Simulation summary

We ran DFT-PBEsol on ZnCd3Ge4N8 [P1] and found that its alloy formation enthalpy from the Pna21 parent compounds ZnGeN2 and CdGeN2 is 13.95 meV/atom.